Simulation summary

scalar-relativistic LDA gives an isolated pair of neutral Sr and Ta atoms (lowest electronic state found, head-on collision, by centre-of-mass energy) (remark: not checked against measurements) a distance of closest approach at 300 eV of 0.934 Å, a distance of closest approach at 1000 eV of 0.691 Å and a distance of closest approach at 3000 eV of 0.511 Å. transition-state theory on HSE06-D3(BJ)//r²SCAN+rVV10 with a ωB97M-V cluster correction gives the etch step (*C)3SiH + HCl(g) → (*C)2SiHCl + *CH (HCl breaking the Si-C back bond) on (0001)-oriented 4H-SiC in which every outermost silicon atom carries one hydrogen atom (0.98 nm² surface cell) (remark: r2SCAN+rVV10 missed its lab check on barriers; on the hexagonally stacked one of this polytype's two terraces) a base-10 logarithm of the reaction rate in s⁻¹ per unoccupied site, starting from the gaseous reactant at 1 Torr and 25 °C of -43.5, a base-10 logarithm of the reaction rate in s⁻¹ per unoccupied site, starting from the gaseous reactant at 1 Torr and 250 °C of -23.6, a base-10 logarithm of the reaction rate in s⁻¹ per unoccupied site, starting from the gaseous reactant at 1 Torr and 600 °C of -13.0 and a log10 of the forward rate constant (s⁻¹) at 25 °C, starting from the adsorbed reactant of -37.6.